Simulation summary

Task: estimate the r2SCAN+rVV10 result for orthorhombic MnV2S4 (No. 43).
Answer: formation energy -1.16 eV/atom

Task: estimate the DFT (PBE) result for tetragonal Cr2TiO4F2 (No. 136).
Answer: formation energy -2.48 eV/atom

Q: What does r2SCANh give for tetragonal La2AlO3N (No. 107)?
A: The calculated least direct gap is 2.20 eV, the density is 6.75 g/cm³ and the energy above competing phases is 44 meV/atom.

Task: estimate the DFT (PBE) result for EuSi2O5 (C2/c).
Answer: volume 11.0 Å³/atom